Simulation summary

r²SCAN with a full core hole run on a-InGaZnO4 (cooling rate 270 K/ps), O atom (of those within 4 Å) whose 1s level changes most at an O vacancy (charge +2) (remark: such values missed their lab check; a learned potential made the glass; some sites aren't minima in HSE06; some sites include a lasting rearrangement of the glass) finished: shift of the onset of the O K-edge absorption (relative to the same atom without the defect, mean over 16 sites) = -0.28 eV, shift of the onset of the O K-edge absorption (relative to the same atom without the defect, lowest of 16 sites) = -1.40 eV, shift of the onset of the O K-edge absorption (relative to the same atom without the defect, highest of 16 sites) = 0.70 eV, scatter (1σ) of the shift of the onset of the O K-edge absorption (over 16 sites) = 0.62 eV, shift of the onset of the O K-edge absorption (relative to the same atom without the defect, mean over the 3 sites where it's bonded to 1 In and 2 Ga) = -0.33 eV, shift of the onset of the O K-edge absorption (relative to the same atom without the defect, mean over the 4 sites where it's bonded to 1 In, 1 Ga and 2 Zn) = -0.08 eV
r²SCAN with a full core hole run on amorphous ternary oxide containing indium and gallium in a mole ratio of 3 to 1, O atom (neighbours In at 2.15 Å (which has 5 O), In at 2.16 Å (5 O), In at 2.30 Å (6 O), In at 2.33 Å (6 O); 1.95 Å from the defect) at an O vacancy (charge +2; the missing O was bonded to 4 In; nearest metals In at 2.0 Å, In at 2.2 Å, In at 2.3 Å, In at 3.0 Å and Ga at 3.2 Å) (remark: such values missed their lab check; a learned potential made the glass) finished: shift of the onset of the O K-edge absorption (relative to the same atom without the defect) = -0.22 eV, shift of the centroid of the O K-edge absorption (relative to the same atom without the defect) = -0.17 eV